First-principles data

With r2SCAN+rVV10, we obtain for Ti₄CN₃ (R-3m) a formation energy from the elements of -1.8 eV atom⁻¹. Calculations on the (101) surface of tetragonal barium tungsten oxide with r²SCAN yield an E_surf of 0.6 J/m^2.